lead monoselenide [No. 225], mode I cleavage on (100) by r2SCAN (remark: this method missed its lab check; leaves out plastic flow and lattice trapping) => Griffith mode-I fracture toughness (lowest over the crack front's directions) 0.203 MPa m^0.5, Griffith mode-I fracture toughness (highest over the crack front's directions) 0.206 MPa m^0.5
disilicon dinitride oxide [No. 36], mode I cleavage on (110), sinoite structure, lattice parameters c < b < a by r2SCAN (remark: this method missed its lab check; leaves out plastic flow and lattice trapping) => Griffith mode-I fracture toughness (lowest over the crack front's directions) 0.98 MPa m^0.5, Griffith mode-I fracture toughness (highest over the crack front's directions) 1.02 MPa m^0.5
Pt3Ti [Pm-3m], cleavage on the (100) plane, L12 structure by r2SCAN (remark: this method missed its lab check; leaves out plastic flow and lattice trapping) => Griffith mode-I fracture toughness (lowest over the crack front's directions) 1.23 MPa m^0.5, Griffith mode-I fracture toughness (highest over the crack front's directions) 1.25 MPa m^0.5
titanium trialuminide [No. 139], mode I cleavage on (101), Al3Ti-type structure by r2SCAN (remark: this method missed its lab check; r2SCAN probably overstates the clean faces' magnetism; leaves out plastic flow and lattice trapping) => Griffith mode-I fracture toughness (lowest over the crack front's directions) 0.91 MPa m^0.5, Griffith mode-I fracture toughness (highest over the crack front's directions) 0.93 MPa m^0.5